First-principles data

PBE0-D3(BJ) predicts that gaseous cyclo[C(CH3)(SiI3)CHCHCHCH] has a longest Si-I distance of 2.45 Å.